compound & space group & case & theory & remark & result & measured \\
\hline
cubic cesium fluoride (110) on top of orthorhombic potassium cuprate(III) (110), coincidence cell 3 & - & - & r²SCAN+rVV10 & - & work of separation 0.585 J/m²; shortest distance across 2.48 Å; interface dipole -0.0885 eV & - \\
orthorhombic Bi$_{2}$GeO$_{5}$(110) with an orthorhombic SrCaSn(001) overlayer & - & - & r²SCAN+rVV10 with HSE06 band edges & - & valence offset (film less substrate) 3.55 eV; conduction offset (film less substrate) 0.635 eV & - \\
cubic zinc sulfide (110) with a rhombohedral RbLuS$_{2}$(0001) overlayer, coincidence cell 2 & - & - & r²SCAN+rVV10 with HSE06 band edges & - & valence offset (film less substrate) 3.28 eV; conduction offset (film less substrate) 3.10 eV & - \\
zircon-type NbBO$_{4}$(100) with a β-Zr$_{2}$N$_{2}$S(0001) overlayer & - & - & r²SCAN+rVV10 with HSE06 band edges & - & valence offset (film less substrate) 2.36 eV; conduction offset (film less substrate) -0.512 eV & - \\
cubic rhodium silicide (110) on top of tetragonal zinc germanium arsenide (110) & - & - & r²SCAN+rVV10 & this method failed a lab check: work of separation & work of separation 1.38 J/m² & - \\
TiW$_{4}$ & #12 & (20$\bar{1}$)-oriented surface & r²SCAN & - & work function 4.32 eV & - \\
cubic cobalt monosilicide (100) on top of monoclinic hafnium tritelluride (001) & - & - & r²SCAN+rVV10 & - & work of separation 0.997 J/m²; shortest distance across 2.57 Å; contact potential -0.430 eV & - \\
orthorhombic trinickel boride (001) on top of wurtz-stannite Cu$_{2}$CdSiS$_{4}$(110) & - & - & r²SCAN+rVV10 & this method failed a lab check: work of separation & work of separation 1.84 J/m² & - \\
I4/mcm CoSn2(101) on F-43m SiC(110) & - & - & r²SCAN+rVV10 & this method failed a lab check: work of separation & work of separation 2.71 J/m² & - \\
hexagonal Yb$_{3}$Si$_{5}$(10$\bar{1}$0) on top of tetragonal lanthanum oxytelluride (101) & - & - & r²SCAN+rVV10 & this method failed a lab check: work of separation & work of separation 1.34 J/m² & - \\
Au(111) on HfO2(110) (polar orthorhombic hafnia structure) & - & - & r²SCAN+rVV10 with HSE06 band edges & - & electron barrier 3.58 eV & Au on HfO2: Schottky barrier for electrons 3.7 eV (ALD film on (100) Si, internal photoemission) \\
B20 PdGa(100)/ferroelectric orthorhombic zirconia(110), coincidence cell 2 & - & - & r²SCAN+rVV10 with HSE06 band edges & this method failed a lab check: a barrier's change between two metals on one substrate & electron barrier 1.94 eV; hole barrier 3.56 eV & - \\